Calculated properties

At the r²SCAN+D3(BJ) level, TaNb3Se2 (No. 99) (biaxially strained by -1.5% in the (001) plane) shows a density of electronic states g(E) within roughly 0.2 eV on either side of the Fermi level of 0.626 states/eV per atom, an E_strain of 9.551 meV per atom and a mean biaxial stress (tension positive) of -5.333 GPa.
According to optB88-vdW, CrAg8 (No. 139) has a density of electronic states g(E) within roughly 0.2 eV on either side of the Fermi level of 0.304 states/eV per atom, an electron spin polarization in an energy window around EF of -13.18 % and a largest on-site spin moment of 3.883 Bohr magnetons.
At the PBEsol level, Ta4CuPtAl4 (No. 38) shows a density of electronic states g(E) within roughly 0.2 eV on either side of the Fermi level of 0.528 states/eV per atom, an isotropic shear modulus μ (Hill approximation) of 72.06 GPa, a Young's modulus (Voigt–Reuss–Hill average) of 190.2 GPa, a Hill-averaged Poisson ratio of 0.320, a longitudinal acoustic velocity (polycrystalline average) of 4.833 km/s and a polycrystalline shear wave velocity of 2.489 km/s.
According to HLE17, beta-zirconium monosilicide (No. 63) (+2.4% uniaxial strain parallel to [010]) has a density of electronic states g(E) within roughly 0.2 eV on either side of the Fermi level of 0.311 states/eV per atom and a mean magnitude of the group velocity on the Fermi surface of 4.670 10⁵ m/s.